Crystal & Case & Functional & Remark & XPS chemical shift of S 2p3/2 vs. S bonded to 2 H in H2S(g) (adsorbate-free surface work function added) [eV] & S 2p3/2 BE shift due to initial-state effects, relative to S with bonds to 2 H in H2S vapor, with the adsorbate-free surface's WF added [eV] & S 2p3/2 binding-energy shift due to final-state effects, relative to sulfur bonded to 2 hydrogen atoms in gaseous H2S, after adding the work function of the surface without adsorbates [eV] \\
\hline
clean Ru(0001) & S atom (bonded to 3 Ru of the surface) of adsorbed atomic S, at a coverage of 0.99/nm² & r2SCAN ΔSCF on r2SCAN+rVV10 geometries & not checked against measurements & -3.65 & 1.00 & -4.65 \\